We ran HSE06 on r2SCAN+rVV10 geometries on (Ca, Ge)-codoped AlN in the rocksalt structure (8.33% and 8.33% of cation sites, respectively) (relaxed lattice parameters and positions (zero stress), one Al$_{40}$Ca$_4$Ge$_4$N$_{48}$ SQS, no configurational averaging) (remark: the same calculation in r2SCAN+rVV10 missed its lab check) and found that its energy relative to the wurtzite-type (B4) structure is 354.5 meV per formula unit.
When the gas-phase ion-pair formation e⁻ + W(CO)3(NH3) → W(CO)3⁻ + NH3⁺ + e⁻ is calculated with r2SCAN-D4//ωB97X-D3(BJ) (remark: not checked against measurements), the thermochemical threshold E$_{th}$(0 K) is 9.65 eV.
When the N-transfer step from adsorbed MoN(CO)2 to the Mo(110) surface, MoN(CO)2* → Mo(CO)2* + N* is calculated with rev-vdW-DF2 (remark: this method puts whole depositions too far uphill), the ΔE$_{rxn}$ (species adsorbed separately) is 0.22 eV.
When a Ga atom (with a share of the trapped electrons; neighbours O at 1.88, 1.91 and 2.01 Å; nearest metal Ga at 2.64 Å; 1.57 Å from the defect) at an O vacancy (charge 0; the missing O was bonded to 3 Ga; nearest metals Ga at 1.6 Å, Ga at 1.6 Å, Ga at 2.3 Å, Ga at 3.3 Å and Ga at 3.7 Å) in amorphous Ga-Zn oxide (Ga:Zn = 5:1) is calculated with LAK on r2SCAN geometries (remark: such values missed their lab check; a learned potential made the glass), the ⁷¹Ga quadrupolar coupling constant C_Q is -23.7 MHz and the asymmetry η$_Q$ of the quadrupole coupling tensor is 0.80.
When gaseous RhF(NH2)⁺ (triplet, cation of: amidofluororhodium) is calculated with ωB97X-D3(BJ) (remark: a ground state's spin is unsure), the Rh–F interatomic distance is 1.825 Å, the Rh–N interatomic distance is 1.827 Å and the F-Rh-N bond angle is 103 deg.
We ran rev-vdW-DF2//r2SCAN+rVV10 on the reaction C4H12NOSi* + H* → C4H13NOSi at a full inhibitor layer of bis(dimethylamino)dimethylsilane (bound by SiMe2(NMe2)2 + H* → SiC4H12N* + C2H7N; 2.1 per nm²) on non-crystalline SiO$_2$ with 4.1 surface OH groups per square nanometer (1.45 nm² supercell) (remark: r2SCAN+rVV10 missed its lab check on layers' densities and losses; a lower path may exist; one patch of a glass that a learned potential made; the products lie above the transition state; the slab has a lower form) and found that its E$_a$ is 1.53 eV.
When anatase TiO$_2$ with 4 Ta_Ti + 1 Ti vacancy per 16 f.u. (minimum-energy configuration among those examined, symmetry C2, at zero applied stress) is calculated with GGA-PBEsol (remark: not checked against measurements), the lowest Γ-point optical phonon frequency (47-atom cell, no LO-TO splitting) is 27 cm-1 and the Gamma-point frequency of the top optical branch (47-atom cell, nonanalytic term omitted) is 1003 cm-1.
We ran HSE06 ΔSCF on r2SCAN+rVV10 geometries on a Hf atom (in Cl2Hf; bonded to 2 Cl, and to 4 O of the surface) of the adsorbed product of the step HfCl3* → HfCl2* + Cl* (earlier: HfCl4 dissociates at its bond to Cl) on bare anatase TiO2(101) (coverage 0.86 per nm²) (remark: its lab check passed, but had no case like this; its calibration, in a metal, may not carry over; the product may have lower forms; less sure for a transition metal in a compound) and found that its Hf 4f7/2 binding energy (referenced to the vacuum level of the adsorbate-free surface, calibrated to one measured line) is 22.28 eV.
When a surface O atom (bonded to 2 Al, and to Ru of the adsorbate; accepting an H bond from O; 0.1 Å below the adsorbate-free surface's top heavy atom) beside the adsorbed product of the step O-H* + Ru(EtCp)2 → O-Ru(EtCp)* + EtCpH on hydroxyl-terminated α-Al$_2$O$_3$(0001) at a bridging OH coverage of 15.3 nm⁻² (surface coverage 0.73 nm⁻²) is calculated with PBEsol ΔSCF on r2SCAN+rVV10 geometries (remark: its lab check passed, but had no case like this; the product may have lower forms), the O 1s binding energy (referenced to the vacuum level of the adsorbate-free surface, calibrated to one measured line) is 533.15 eV and the binding energy offset of the oxygen 1s photoemission peak from the substrate's own peak is -1.19 eV.
We ran r²SCAN on interstitial H at the metastable form of the coincidence interface of Si-terminated NiSi2(111) with N-terminated TiN(111) (one solute atom per 0.88 nm², matched at 7:12 surface cells, rotated by 10.9°, TiN strained by -2.8% and -2.8%) (remark: not checked against measurements; an idealized interface, with no sites tried inside the TiN; the clean interface may be only metastable) and found that its lowest segregation energy relative to an interstitial site in bulk NiSi$_2$ (negative = favored) is -1.72 eV.
When solid In(CH2SiMe3)3 (CH2SiMe3 has SMILES C[Si](C)(C)[CH2-]) (molecular crystal, space group P-1, 2 formula units per primitive cell) is calculated with rev-vdW-DF2 (remark: this method missed its lab check on differences between like compounds; probably too high, as the crystal has no thermal expansion or disorder), the molar entropy of sublimation at T = 298 K and p = 1 bar is 259 J/(mol K).
We ran HSE06 on r2SCAN geometries on a Ga atom (bonded to 4 O; 3.84 Å from the defect) at an O vacancy (charge 0; the missing O was bonded to 1 Ga and 3 Zn; nearest metals Zn at 1.3 Å, Zn at 1.6 Å, Zn at 1.8 Å, Ga at 2.3 Å and Zn at 3.3 Å) in amorphous Ga-Zn-O with Ga:Zn = 1:5 (remark: such values missed their lab check; a learned potential made the glass; the sign means little, as η is near 1) and found that its ⁷¹Ga quadrupolar coupling constant C_Q is -4.7 MHz.
When DB_As (back bonds to two Ga and one In) near the interface of Al$_2$O$_3$ with (110)-oriented In$_{0.5}$Ga$_{0.5}$As (1.1 Å into the In0.5Ga0.5As from interface 2, the lower (110) face of In0.5Ga0.5As against Al2O3, total charge 0, reaction: As• + H2 → As-H + H) is calculated with r²SCAN (remark: one path at one site in one model; the released atom ends up bonded, not free; the products have a lower arrangement; only H's modes are counted, with one too many at the saddle; not checked against measurements), the forward-barrier shift from zero-point motion with hydrogen is -0.072 eV, the zero-point energy contribution to the forward reaction barrier for deuterium is -0.051 eV, the zero-point vibrational energy correction to the reverse activation barrier, ordinary hydrogen (¹H) is -0.029 eV, the ZPE correction to the reverse activation energy (D) is -0.020 eV, the ZPE(final state) − ZPE(initial state), H isotope is -0.044 eV and the ZPE correction to ΔE$_{rxn}$ with D in place of H is -0.031 eV.
When an isolated pair of neutral N atoms (lowest electronic state found) is calculated with scalar-relativistic r2SCAN, the highest occupied molecular orbital (HOMO) energy at r = 0.05 Å is -5.05 eV, the highest occupied molecular orbital (HOMO) energy at r = 0.07 Å is -5.84 eV, the highest occupied molecular orbital (HOMO) energy at r = 0.1 Å is -6.18 eV, the highest occupied molecular orbital (HOMO) energy at r = 0.125 Å is -5.43 eV, the highest occupied molecular orbital (HOMO) energy at r = 0.15 Å is -4.95 eV and the highest occupied molecular orbital (HOMO) energy at r = 0.2 Å is -4.41 eV.
When the isolated neutral F–Cs diatomic system (spin-polarized (unrestricted), lowest state found) is calculated with scalar-relativistic r2SCAN, the net unpaired electron count at an internuclear distance of 1.8 Å is 0.00 and the net unpaired electron count at an internuclear distance of 2 Å is 0.00.
When atomic S adsorbed on clean Si(100)-p(2×2) with buckled dimers (coverage of 0.85 nm⁻²) is calculated with r2SCAN+rVV10, the E$_{def}$(surface) is 0.27 eV, the adsorbate-surface interaction energy relative to the deformed fragments is -5.25 eV, the non-local dispersion part of the adsorption energy is -0.11 eV, the zero-point energy change upon adsorption (ΔZPE) is 0.05 eV and the highest-frequency harmonic mode of the adsorbate is 575 cm-1.
We ran ωB97M-V/SMD//B3LYP-D4 on the transformation of CH$_3$C(O)OOH plus GeH(OH)(GeH$_3$)$_2$ into CH$_3$COOH plus GeH(OH)(GeH$_3$)(OGeH$_3$) under aqueous conditions (undissociated solutes at 1 mol L⁻¹ in pure water, no explicit solvent molecules) (remark: checked against only a few measurements) and found that its reaction free energy at 25 °C is -371.0 kJ/mol and its electronic energy difference ΔE$_{el}$ (products minus reactants) is -377.9 kJ/mol.
We ran PBEsol on HSE06 geometries on Mn on Ga's site in wurtzite GaN (P63mc) (charge -1, spin 5/2, about C3v symmetry) and found that its total gallium spin population is 0.18 electrons, its total manganese spin population is 4.34 electrons and its total nitrogen spin population is 0.48 electrons.
We ran HSE on germanium incorporated on the magnesium sublattice in rock salt magnesium oxide and found that its d$_{min}$(Ge–O), q = +2 is 1.93 Å and its displacement of Ge from the lattice site in charge state +2 is 0.01 Å.
When interstitial hydrogen diffusion in cubic titanium nitride (TiN) (Fm$\bar{3}$m) (at the highest-energy saddle point for 3D diffusion, H coordinated by 1 N) is calculated with r²SCAN (remark: rough, from a coarse k-mesh), the defect relaxation volume is 3.5 Å³.
We ran r²SCAN on an O atom (bonded to 3 In and 1 Zn; 2.74 Å from the defect) at interstitial H (charge +1; as a hydroxyl; nearest metals Zn at 2.4 Å, In at 2.7 Å, Ga at 2.8 Å, In at 2.8 Å and Zn at 3.0 Å) in amorphous indium gallium zinc oxide with an atomic ratio of In:Ga:Zn = 5:1:3 (remark: not checked against measurements; a learned potential made the glass; without the cell's charged background, about 0.2 eV higher per unit of positive charge; with the core hole its sign may differ) and found that its initial-state O 1s core-level shift (CLS) from the mean O binding energy in the defect-free film is 0.08 eV and its initial-state O 1s core-level shift (CLS) from the same atom's binding energy in the pristine structure is 0.10 eV.
When the Mo adatom on freestanding monolayer 2H-MoS$_2$ under 2% biaxial tensile strain is calculated with r2SCAN+rVV10 (remark: the same atoms are lower as another defect; not checked against measurements), the formation energy of the neutral defect relative to bulk bcc Mo is 4.55 eV, the E^f(q = 0) at the Mo-rich limit is 4.55 eV and the E^f(q = 0) at the S-rich limit is 7.29 eV.
When Co in fcc Ir at the Σ = 11 symmetric tilt boundary, GB plane (113), rotation axis [1$\bar{1}$0] (areal solute density 1/0.86 nm⁻²) is calculated with GGA-PBEsol (remark: only its sign in r2SCAN was checked against measurements), the effect of solute on work of separation, per solute atom, Rice-Wang (positive = cohesion-enhancing, negative = embrittling), ground-state solute site on either fracture surface is -0.03 eV.
We ran LAK on r2SCAN geometries on an In atom (neighbours O at 2.06, 2.06, 2.09 and 2.11 Å; nearest metal Zn at 3.24 Å; 5.4 Å from the defect) at an O vacancy (charge +1; the missing O was bonded to 1 In, 1 Ga and 2 Zn; nearest metals In at 1.9 Å, Zn at 2.3 Å, Zn at 2.4 Å, Ga at 2.7 Å and Zn at 3.6 Å) in amorphous InGaZnO4 of low density (5.24 g/cm³) (remark: a learned potential made the glass; this form is never the stable one in HSE06) and found that its spin-up minus spin-down s-electron count in the atomic PAW sphere is 0.005 electrons, its p-orbital spin population in the atom's PAW sphere is 0.002 electrons and its on-site d spin population (PAW sphere) is 0.001 electrons.
When the aqueous cleavage of the Si-N bond of Si(OH)3-NHCH3 (a cluster model of SiCN) by water (helped by H3PO4) (3 further explicit waters, etchant at 1 mol/L, associative path) is calculated with ωB97M-V/C-PCM//B3LYP-D4 (remark: this method missed its lab check; the change with temperature is unreliable; ωB97M-V's Si-N barriers are far below those from measured etch rates), the log10 of the Eyring rate constant per bond (s⁻¹) at 80 °C and 1 M etchant is 6.7 and the log10 of the Eyring rate constant per bond (s⁻¹) at 160 °C and 1 M etchant is 7.9.
We ran LAK on r2SCAN geometries on a Zn atom (bonded to 5 O; 3.82 Å from the defect) at interstitial H (charge +1; as a hydroxyl; nearest metals Zn at 2.3 Å, Zn at 2.4 Å, Zn at 2.4 Å, Zn at 2.5 Å and Zn at 2.9 Å) in amorphous In-Zn oxide (In:Zn = 1:5) (remark: such values missed their lab check; a learned potential made the glass; includes a lasting rearrangement of the glass; the sign means little, as η is near 1) and found that its electric quadrupole interaction constant C_Q(⁶⁷Zn) is 16.6 MHz.
When one additional O atom incorporated in an amorphous Ta$_{50}$N$_{32}$O$_{18}$ matrix (single-cell value, strongest binding site, Ta neighbor distances 1.95/2.05/2.19/2.44 Å, w/o ZPE) is calculated with r²SCAN (remark: not checked against measurements; a learned potential made the glass), the energy of solution per solute atom at the most favorable site with respect to gas-phase triplet O$_2$ is -4.02 eV.
We ran HSE06 (relaxed in HSE06) on one added water molecule (whole or as two hydroxyls) in amorphous In-Ga-Zn oxide (In:Ga:Zn = 2:3:1) (at a site beside a void where it rests at charge 0 as two hydroxyls, with O bonded to Ga at 1.85 Å, Ga at 2.09 Å, and O bonded to Ga at 1.91 Å, Zn at 2.09 Å, Fermi level at the conduction band minimum, against water vapour) (remark: a learned potential made the glass; not checked against measurements, and a related check on crystals missed; without dispersion; one site in one model; the glass itself moved as HSE06 relaxed it) and found that its energy required to form the defect in charge state 0 is -0.54 eV.
When the gas-phase reaction Cu(hfac)2(NH3) → Cu(hfac)2 + NH3 (hfac: hexafluoroacetylacetonato) is calculated with ωB97M(2)//PBE0-D3(BJ) (remark: this method missed its lab check), the bond dissociation energy at 298 K (as an enthalpy) is 60.2 kJ/mol.
We ran vdW-DF2 on MoOCl4 adsorbed on Ru(0001), with a quarter layer of O in hcp hollows (2×2) (coverage 0.99 per nm², intact) (remark: at best metastable, as a reacted form is lower in r2SCAN+rVV10) and found that its shortest bond from adsorbate Mo to surface O is 2.12 Å.
When GaN (P63mc) with Te on 1.39% of the N sites (6.1×10²⁰ cm⁻³) (periodic array of neutral dopants, at the undoped r2SCAN lattice, no spin-orbit coupling) is calculated with TASK on r2SCAN geometries (remark: the same calculation in HSE06 missed its lab check), the theoretical doped-minus-undoped band gap difference using the host-like band edges is -0.077 eV.
We ran RPBE + dilute-defect thermodynamics on a native silicon interstitial in cubic ruthenium monosilicide (RuSi) (Pm$\bar{3}$m) (most stable open-site configuration found, dumbbells excluded) (remark: not checked against measurements) and found that its apparent defect formation energy at 300 °C, stoichiometric composition is 5.68 eV, its effective formation energy at 300 °C with 0.2 at.% excess Ru is 6.34 eV and its effective formation energy at 300 °C with 0.2 at.% excess Si is 5.02 eV.